Calculated properties

crystal; space group; system; method; remark; result
otherwise bare Si(001)-(2×1); -; "reaction BCl* → B* + Cl* (decomposition of an adsorbed fragment; the group's Cl moves to a surface Si atom that is bonded to its site) bridging neighbouring atoms of two dimers in one row (Si and Si), 2.36 nm² supercell"; transition-state theory on RPBE//r²SCAN+rVV10; "r2SCAN+rVV10 missed its lab check on barriers; a state with two lone dangling bonds may have a lower, spin-polarized form; the surface rearranged as it relaxed"; "log10 of the rate constant in s⁻¹ at 400 °C 4.9; log10 of the rate constant in s⁻¹ at 600 °C 6.8; log10 of the rate constant in s⁻¹ at 800 °C 7.9; log10 of the rate constant in s⁻¹ at 1000 °C 8.7"
GaN; P63mc; Fe on Ga's site at the I2 stacking fault on (0001), charge 0; r2SCAN; not checked against measurements; "segregation energy at the site closest to the fault plane (negative = bound) -0.005 eV; ΔE_seg (most favorable site near the fault, negative = segregation favored) -0.007 eV; Δγ per 1% of sites (dilute random solution estimate) 0.0 mJ/m²"
MoH2(cyclo[CCHCHCHCH])Cp adsorbed on Mo(321); -; -; rev-vdW-DF2; some starts fell apart, so it may be short-lived; "Bader charge on the adsorbate (net) -2.43 e; adsorption-induced work function change at a coverage of one adsorbate per 1.67 nm² -0.37 eV; ω_max of the adsorbate (harmonic) 3085 cm⁻¹"
monoclinic (P21/c) HfO2 with In on 18.8% of the cation sites and compensating vacancies on 4.69% of the O sites; -; stress-free, one quasi-random Hf26In6O61 cell; LDA; not checked against measurements; mean electronic dielectric constant 4.84
amorphous InGaZnO4 (cooled at 270 K/ps); -; "Ga atom (bonded to 4 O; 3.36 Å from the defect) at interstitial H (charge +1; as a hydroxyl; nearest metals Ga at 2.3 Å, Ga at 2.5 Å, In at 3.2 Å, Ga at 3.4 Å and In at 3.5 Å)"; HSE06 on r²SCAN geometries; "such values missed their lab check; a learned potential made the glass; includes a lasting rearrangement of the glass"; ⁷¹Ga quadrupole coupling C_Q (eQV_zz/h) 21.3 MHz
amorphous Si₃N₄ film surface with NH₂ and NH site densities of 4.3 and 4.3 nm⁻², respectively; -; "reaction [C2H2N3]* + MoO2Cl2 → Cl* + [C2H2N3]MoO2Cl at a full inhibitor layer of 1,2,4-triazole (bound by triazole + NH2* → C2H2N3* + NH3; 3.4 per nm²), less one molecule per cell,, 10 Pa gas pressure, 1.16 nm² cell"; transition-state theory on rev-vdW-DF2//r²SCAN+rVV10; "not checked against measurements; its edge-sharing tetrahedra may be unusually reactive; one patch of a glass that a learned potential made; the slab has a lower form; with estimated vibrations"; log10 k_fwd (k_fwd in s⁻¹, adsorbed reactant) at 400 °C -7.1
amorphous SiO₂ with 4.1 OH/nm²; -; "reaction O-[C4H12NSi]* + Ru(EtCp)(NC4H4) → O-Ru(NC4H4)* + [C4H12NSi]EtCp (Ru(EtCp)(NC4H4) = (ethylcyclopentadienyl)(pyrrolyl)ruthenium) at a full inhibitor layer of bis(dimethylamino)dimethylsilane (bound by SiMe2(NMe2)2 + H* → SiC4H12N* + C2H7N; 2.1 per nm²), less one molecule per cell,, 10 Pa gas pressure, 1.45 nm² cell"; transition-state theory on r²SCAN+rVV10; "not checked against measurements; from a constrained structure, not a true saddle; one patch of a glass that a learned potential made; the reference layer relaxed to a lower form; the slab has a lower form; with estimated vibrations"; "log10 of the forward prefactor in s⁻¹ at 250 °C, with the adsorbed state as the initial state 11.8; log10 k_fwd (k_fwd in s⁻¹, adsorbed reactant) at 250 °C -35.0"
free pair of neutral chromium and ruthenium atoms; -; lowest electronic state located, positive if the negative end points away from Ru; scalar-relativistic r²SCAN; -; "net electric dipole at a pair distance of 1.2 Å -1.00 D; net electric dipole at a pair distance of 1.3 Å -1.07 D; net electric dipole at a pair distance of 1.4 Å -0.78 D; net electric dipole at a pair distance of 1.5 Å -0.62 D; net electric dipole at a pair distance of 1.6 Å -0.53 D; net electric dipole at a pair distance of 1.8 Å -0.57 D"